DFT results

amorphous In-Ga-Zn oxide (In:Ga:Zn = 1:3:6), Ga atom (bonded to 5 O at 1.84 to 2.34 Å), defect-free, quenched sample 1 / r2SCAN (remark: such values missed their lab check; a learned potential made the glass; the sign means little, as η is near 1) / ⁷¹Ga C_Q 20.7 MHz / EFG asymmetry parameter η 1
low-density a-InGaZnO4 model with ρ = 5.53 g·cm⁻³, Ga atom (bonded to 4 O at 1.78 to 1.90 Å), melt-quench model no. 7, without defects / r²SCAN with semicore states (remark: such values missed their lab check; a learned potential made the glass) / ⁷¹Ga C_Q -16.4 MHz
amorphous gallium zinc oxide with an atomic Ga:Zn ratio of 5:1, Ga atom (bonded to 5 O; 3.20 Å from the defect) at interstitial H (charge -1; as H on metal; nearest metals Ga at 1.5 Å, Ga at 1.8 Å, Ga at 3.0 Å, Ga at 3.1 Å and Ga at 3.2 Å) / LAK on r²SCAN geometries (remark: such values missed their lab check; a learned potential made the glass; usually not the lowest form at this charge) / ⁷¹Ga C_Q 16.5 MHz
amorphous multicomponent oxide with In, Ga and Zn cations in a mole ratio of 3:1:2, Ga atom (bonded to 4 O at 1.84 to 1.89 Å), melt-quench model no. 2, without defects / r²SCAN with semicore states (remark: such values missed their lab check; a learned potential made the glass) / ⁷¹Ga C_Q 30.2 MHz
amorphous In-Ga-Zn oxide (In:Ga:Zn = 2:1:2), Ga atom (bonded to 4 O; 3.94 Å from the defect) at an O vacancy holding one H (charge +1; as H on metal; the missing O was bonded to 2 In and 2 Zn; nearest metals Zn at 1.8 Å, Zn at 1.9 Å, In at 2.2 Å, In at 2.6 Å and Ga at 3.4 Å) / HSE06 on r²SCAN geometries (remark: such values missed their lab check; a learned potential made the glass) / ⁷¹Ga C_Q -9.5 MHz
amorphous indium gallium oxide with an atomic In:Ga ratio of 3:1, Ga atom (bonded to 5 O; 4.00 Å from the defect) at interstitial H (charge +1; as a hydroxyl; nearest metals Ga at 2.4 Å, In at 2.5 Å, Ga at 2.5 Å, In at 2.6 Å and In at 3.3 Å) / r2SCAN (remark: such values missed their lab check; a learned potential made the glass) / ⁷¹Ga C_Q -14.6 MHz / EFG asymmetry parameter η 0.89
amorphous In-Ga-Zn oxide (In:Ga:Zn = 2:2:1), Ga atom (bonded to 5 O at 1.84 to 2.24 Å), defect-free, quenched sample 6 / r2SCAN (remark: such values missed their lab check; a learned potential made the glass) / ⁷¹Ga C_Q 16.3 MHz / EFG asymmetry parameter η 0.71
amorphous multicomponent oxide with In, Ga and Zn cations in a mole ratio of 1:2:1, Ga atom (bonded to 4 O; 3.68 Å from the defect) at interstitial H (charge +1; as a hydroxyl; nearest metals Zn at 2.4 Å, Zn at 2.5 Å, Zn at 2.7 Å, Ga at 3.1 Å and Ga at 3.1 Å) / r2SCAN (remark: such values missed their lab check; a learned potential made the glass) / ⁷¹Ga C_Q 9.2 MHz / EFG asymmetry parameter η 0.60
amorphous Ga2O3, Ga atom (bonded to 5 O at 1.91 to 1.93 Å), melt-quench model no. 2, without defects / r2SCAN (remark: such values missed their lab check; a learned potential made the glass) / ⁷¹Ga C_Q 14.8 MHz / EFG asymmetry parameter η 0.80
amorphous multicomponent oxide with In, Ga and Zn cations in a mole ratio of 1:3:2, Ga atom (bonded to 4 O at 1.83 to 1.87 Å), melt-quench model no. 3, without defects / HSE06 on r²SCAN geometries (remark: such values missed their lab check; a learned potential made the glass; the sign means little, as η is near 1) / ⁷¹Ga C_Q -14.6 MHz
amorphous gallium zinc oxide with an atomic Ga:Zn ratio of 2:1, Ga atom (bonded to 4 O and 1 H; to 5 O without the defect; 1.94 Å from the defect) at an O vacancy holding one H (charge -1; as H on metal; the missing O was bonded to 3 Ga; nearest metals Ga at 1.9 Å, Ga at 1.9 Å, Ga at 2.3 Å, Zn at 3.2 Å and Ga at 3.3 Å) / LAK on r²SCAN geometries (remark: such values missed their lab check; a learned potential made the glass; metals trap two of the electrons, and in HSE06 such forms are almost never as stable as charge +1) / ⁷¹Ga C_Q 27.1 MHz
amorphous multicomponent oxide with In, Ga and Zn cations in a mole ratio of 1:1:2, Ga atom (bonded to 4 O; 3.68 Å from the defect) at interstitial H (charge -1; as a hydroxyl; nearest metals Zn at 2.3 Å, Zn at 2.4 Å, In at 2.5 Å, Zn at 2.8 Å and Zn at 3.1 Å) / LAK on r²SCAN geometries (remark: such values missed their lab check; a learned potential made the glass; metals trap two of the electrons, and in HSE06 such forms are almost never as stable as charge +1) / ⁷¹Ga C_Q 18.4 MHz
amorphous Ga-Zn oxide (Ga:Zn = 1:1), Ga atom (bonded to 4 O; 3.85 Å from the defect) at an O vacancy (charge 0; the missing O was bonded to 3 Ga; nearest metals Ga at 1.5 Å, Ga at 1.7 Å, Ga at 2.7 Å, Zn at 3.1 Å and Zn at 3.2 Å) / LAK on r²SCAN geometries (remark: such values missed their lab check; a learned potential made the glass; the sign means little, as η is near 1) / ⁷¹Ga C_Q 15.1 MHz
amorphous In-Ga-Zn oxide (In:Ga:Zn = 4:2:3), Ga atom (bonded to 4 O; 3.71 Å from the defect) at interstitial H (charge -1; as H on metal; nearest metals In at 1.9 Å, In at 1.9 Å, Zn at 3.5 Å, Zn at 3.5 Å and In at 3.6 Å) / LAK on r²SCAN geometries (remark: such values missed their lab check; a learned potential made the glass; usually not the lowest form at this charge; includes a lasting rearrangement of the glass) / ⁷¹Ga C_Q 14.5 MHz
amorphous In-Ga oxide (In:Ga = 1:1), Ga atom (bonded to 5 O at 1.85 to 2.09 Å), defect-free, quenched sample 3 / r²SCAN with semicore states (remark: such values missed their lab check; a learned potential made the glass) / ⁷¹Ga C_Q -20.7 MHz
amorphous multicomponent oxide with In, Ga and Zn cations in a mole ratio of 1:4:1, Ga atom (bonded to 4 O; 3.55 Å from the defect) at an O vacancy holding one H (charge +1; as H on metal; the missing O was bonded to 1 In and 2 Ga; nearest metals Zn at 2.0 Å, In at 2.3 Å, Ga at 2.7 Å, Ga at 3.1 Å and Ga at 3.4 Å) / HSE06 on r²SCAN geometries (remark: such values missed their lab check; a learned potential made the glass; includes a lasting rearrangement of the glass) / ⁷¹Ga C_Q 16.4 MHz